Within r2SCAN+rVV10, non-crystalline Nb0.84La0.16O2.34 (remark: a learned potential made the glass) is found to have a mean cation coordination number of 5.933, an average bond length of 2.073 Å and a ΔEf of -2.998 eV/atom.